Computed values

WCrS4 (space group P-6m2) / DFT (PBE) / calculated smallest direct gap: 0.481 eV
Na2HgGeO4 (space group Pmm2), at 1.5 GPa / SCAN (remark: doubtful: the gap is so narrow that the bands may be crossed or inverted) / calculated smallest direct gap: 0.062 eV
SnSSe, freestanding sheet / MS2 / calculated smallest direct gap: 1.234 eV
Zn6SeTe5 (space group P3m1), -1% uniaxial strain along [1-100] / vdW-DF-cx / calculated smallest direct gap: 0.917 eV
MgIn2Se4 (space group I-42d, #122) / DFT-LDA / calculated smallest direct gap: 1.019 eV
spherocobaltite (CoCO3), uniaxial strain ∥ [0001]: +3% / DFT (PBE) / calculated smallest direct gap: 0.664 eV
PtTe2, freestanding sheet / HSE06 hybrid DFT / calculated smallest direct gap: 1.510 eV
Ga4TeSe3 (space group P-3m1, #164), ordering with P-3m1 symmetry, 17% of pairs unlike / HSE06 hybrid DFT / calculated smallest direct gap: 1.358 eV
HfSnS4 (space group P3m1, #156) / HSE06 hybrid DFT / calculated smallest direct gap: 2.655 eV
KLaHf2O6 (space group Amm2, #38), P = 8 GPa / mBJ / calculated smallest direct gap: 4.022 eV
KLiSe (space group P4/nmm, #129), uniaxial strain ∥ [100]: +0.8% / GW (G0W0 from PBE) / calculated smallest direct gap: 4.256 eV
Pb2CaMoO6 (space group Fm-3m, #225) / DFT (PBEsol) / calculated smallest direct gap: 1.765 eV